First-principles data

HNEt2 adsorbed on bare monoclinic HfO2(-111), coverage 0.76 per nm², intact by r²SCAN+rVV10 => length of the shortest adsorbate-to-surface N-Hf bond 2.36 Å, largest adsorption-induced change in C-N bond length 0.034 Å, largest adsorption-induced change in C-H bond length -0.014 Å